Q: What does PBEsol give for monoclinic ordered W0.5Mo0.5N (Cc, No. 9)?
A: The lattice constant a is 5.687 Å, the lattice constant b is 9.871 Å, the lattice constant c is 5.664 Å, the density is 12.86 g/cm³, the mean distance to the nearest neighbour is 2.148 Å and the β of the conventional cell is 90.08 °.

Q: What does PBE give for tetragonal BeSO4 (beryllium sulfate) (I-4, No. 82)?
A: The lattice constant a is 4.603 Å, the lattice constant c is 6.971 Å, the density is 2.362 g/cm³, the mean distance to the nearest neighbour is 1.507 Å, the shortest distance from S to its first shell of neighbours is 1.482 Å and the longest distance from S to its first shell of neighbours is 1.482 Å.
As measured, BeSO4 (I-4) has a = 4.493, c = 6.894 Å (tetragonal) and a density of 2.443 g/cm³ (tetragonal, 298 K).

Task: estimate the PBEsol result for rhombohedral Ni4AgCuSn2 (R-3m, No. 166) (uniaxial [0001] strain of +2.25%).
Answer: lattice constant a 4.206 Å, lattice constant c 21.32 Å, density 9.818 g/cm³, mean distance to the nearest neighbour 2.553 Å, shortest distance from Sn to its first shell of neighbours 2.545 Å and longest distance from Sn to its first shell of neighbours 3.017 Å

Q: What does PBE give for beta-silicon nitride (uniaxial [1-100] strain of -1%)?
A: The lattice constant a is 7.612 Å, the lattice constant c is 2.929 Å, the density is 3.148 g/cm³, the mean distance to the nearest neighbour is 1.740 Å, the shortest distance from Si to its first shell of neighbours is 1.736 Å and the longest distance from Si to its first shell of neighbours is 1.748 Å.
In experiments on unstrained Si3N4 (β, P63/m), a = 7.608, c = 2.911 Å and the density is 3.1 g/cm³ (ceramic, hot-pressed).